{"formula": "rhombohedral LaY2ScS6", "sg": "R3", "xc": "r2SCAN+rVV10", "first-order pressure coefficient of the electronic gap [meV/GPa]": -7.6, "theoretical hydrostatic deformation potential of the gap (dE_g/dlnV) [eV]": 0.54, "theoretical derivative of the smallest direct gap with respect to ln V [eV]": -0.08, "K [GPa]": 71.3}